Simulation summary

According to LAK on r2SCAN geometries, a Ga atom (neighbours O at 1.83, 1.85 and 1.92 Å; nearest metal Zn at 2.64 Å; 2.44 Å from the defect) with the most spin in its sphere at an O vacancy holding one H (charge 0; as H on metal; the missing O was bonded to 2 Ga and 2 Zn; nearest metals Zn at 1.9 Å, Zn at 2.0 Å, Ga at 2.4 Å, Ga at 2.4 Å and Zn at 3.1 Å) in amorphous Ga-Zn oxide (Ga:Zn = 1:1) (remark: not checked against measurements; a learned potential made the glass; the isotropic part lacks core polarization; this form is never the stable one in HSE06) has a ⁶⁹Ga isotropic HFC constant of 1964 MHz, a ⁶⁹Ga hyperfine tensor eigenvalue closest to zero of 1894 MHz, a principal ⁶⁹Ga hyperfine coupling constant of intermediate magnitude of 1897 MHz and a principal value of A(⁶⁹Ga) with the largest magnitude of 2102 MHz. At the HSE06 on r2SCAN geometries level, a Ga atom (neighbours O at 1.81, 1.84, 1.86 and 1.94 Å; nearest metal Ga at 3.06 Å; 3.1 Å from the defect) at an O vacancy (charge +1; the missing O was bonded to 2 Ga and 2 Zn; nearest metals Ga at 2.0 Å, Ga at 2.1 Å, Zn at 2.5 Å, Zn at 2.7 Å and Ga at 3.1 Å) in amorphous GaZnO_x (Ga/Zn = 5/1) (remark: not checked against measurements; a learned potential made the glass; this method's Ga and In couplings were 30 to 70% too small in two measured radicals; the isotropic part lacks core polarization; this form is never the stable one in HSE06) shows a ⁶⁹Ga isotropic HFC constant of 116 MHz, a ⁶⁹Ga hyperfine tensor eigenvalue closest to zero of 113 MHz, a principal ⁶⁹Ga hyperfine coupling constant of intermediate magnitude of 114 MHz and a principal value of A(⁶⁹Ga) with the largest magnitude of 122 MHz. According to HSE06 on r2SCAN geometries, a Ga atom (neighbours O at 1.84, 1.84 and 1.86 Å; nearest metal Zn at 2.80 Å; 1.63 Å from the defect) with the most spin in its sphere at an O vacancy (charge +1; the missing O was bonded to 2 Ga and 2 Zn; nearest metals Ga at 1.6 Å, Zn at 1.9 Å, Zn at 2.4 Å, Ga at 2.4 Å and Zn at 3.5 Å) in a-InGaZnO₄ (remark: not checked against measurements; a learned potential made the glass; this method's Ga and In couplings were 30 to 70% too small in two measured radicals; the isotropic part lacks core polarization; this form is never the stable one in HSE06) has a ⁶⁹Ga isotropic HFC constant of 1161 MHz, a ⁶⁹Ga hyperfine tensor eigenvalue closest to zero of 1096 MHz, a principal ⁶⁹Ga hyperfine coupling constant of intermediate magnitude of 1099 MHz and a principal value of A(⁶⁹Ga) with the largest magnitude of 1288 MHz. At the r2SCAN meta-GGA level, a Ga atom (neighbours O at 1.83, 1.83 and 1.87 Å; nearest metal Ga at 2.82 Å; 2.0 Å from the defect) with the most spin in its sphere at an O vacancy holding one H (charge 0; as H on metal; the missing O was bonded to 3 Ga; nearest metals Ga at 1.7 Å, Ga at 2.0 Å, Ga at 2.2 Å, Ga at 3.0 Å and Ga at 3.4 Å) in amorphous Ga2O3 (remark: not checked against measurements; a learned potential made the glass; this method's Ga and In couplings were 30 to 70% too small in two measured radicals; the isotropic part lacks core polarization; this form is never the stable one in HSE06) shows a ⁶⁹Ga isotropic HFC constant of 1448 MHz, a ⁶⁹Ga hyperfine tensor eigenvalue closest to zero of 1392 MHz, a principal ⁶⁹Ga hyperfine coupling constant of intermediate magnitude of 1398 MHz and a principal value of A(⁶⁹Ga) with the largest magnitude of 1554 MHz. According to LAK on r2SCAN geometries, a Ga atom (neighbours O at 1.81, 1.85 and 1.88 Å; nearest metal Ga at 2.99 Å; 1.68 Å from the defect) with the most spin in its sphere at an O vacancy (charge +1; the missing O was bonded to 1 In and 2 Ga; nearest metals Ga at 1.6 Å, Ga at 1.7 Å, In at 2.6 Å, Ga at 3.3 Å and In at 3.7 Å) in amorphous InGaO_x (In/Ga = 1/5) (remark: not checked against measurements; a learned potential made the glass; the isotropic part lacks core polarization; this form is never the stable one in HSE06) has a ⁶⁹Ga isotropic HFC constant of 1881 MHz, a ⁶⁹Ga hyperfine tensor eigenvalue closest to zero of 1808 MHz, a principal ⁶⁹Ga hyperfine coupling constant of intermediate magnitude of 1808 MHz and a principal value of A(⁶⁹Ga) with the largest magnitude of 2028 MHz. At the r2SCAN meta-GGA level, a Ga atom (neighbours O at 1.81, 1.85 and 1.85 Å; nearest metal In at 2.83 Å; 2.79 Å from the defect) with the most spin in its sphere at an O vacancy holding one H (charge 0; as H on metal; the missing O was bonded to 2 Ga and 1 Zn; nearest metals Ga at 1.7 Å, Zn at 2.0 Å, Ga at 2.8 Å, Ga at 3.3 Å and Ga at 3.3 Å) in amorphous In-Ga-Zn oxide (In:Ga:Zn = 1:3:2) (remark: not checked against measurements; a learned potential made the glass; it may ionize in a larger cell; this method's Ga and In couplings were 30 to 70% too small in two measured radicals; the isotropic part lacks core polarization; this form is never the stable one in HSE06) shows a ⁶⁹Ga isotropic HFC constant of 1873 MHz, a ⁶⁹Ga hyperfine tensor eigenvalue closest to zero of 1810 MHz, a principal ⁶⁹Ga hyperfine coupling constant of intermediate magnitude of 1813 MHz and a principal value of A(⁶⁹Ga) with the largest magnitude of 1995 MHz. According to HSE06 on r2SCAN geometries, a Ga atom (neighbours O at 1.83, 1.88 and 1.90 Å; H at 1.84 Å; nearest metal Ga at 2.75 Å; 1.64 Å from the defect) at an O vacancy holding one H (charge 0; as H on metal; the missing O was bonded to 3 Ga; nearest metals Ga at 1.6 Å, Ga at 1.9 Å, Ga at 2.1 Å, Ga at 3.6 Å and Ga at 3.6 Å) in amorphous GaZnO_x (Ga/Zn = 2/1) (remark: not checked against measurements; a learned potential made the glass; this method's Ga and In couplings were 30 to 70% too small in two measured radicals; the isotropic part lacks core polarization; this form is never the stable one in HSE06) has a ⁶⁹Ga isotropic HFC constant of 1031 MHz, a ⁶⁹Ga hyperfine tensor eigenvalue closest to zero of 989 MHz, a principal ⁶⁹Ga hyperfine coupling constant of intermediate magnitude of 993 MHz and a principal value of A(⁶⁹Ga) with the largest magnitude of 1112 MHz. At the LAK on r2SCAN geometries level, a Ga atom (neighbours O at 1.90, 1.93, 1.93, 1.98 and 2.02 Å; nearest metal Ga at 2.97 Å; 3.43 Å from the defect) at interstitial H (charge 0; as H on metal; nearest metals Zn at 2.0 Å, Ga at 2.1 Å, Ga at 2.6 Å, Ga at 2.9 Å and Ga at 3.2 Å) in amorphous In-Ga-Zn oxide (In:Ga:Zn = 1:4:1) (remark: a learned potential made the glass; the isotropic part lacks core polarization; this form is never the stable one in HSE06) shows a ⁶⁹Ga isotropic HFC constant of -19.0 MHz, a ⁶⁹Ga hyperfine tensor eigenvalue closest to zero of -18.5 MHz, a principal ⁶⁹Ga hyperfine coupling constant of intermediate magnitude of -19.1 MHz and a principal value of A(⁶⁹Ga) with the largest magnitude of -19.4 MHz.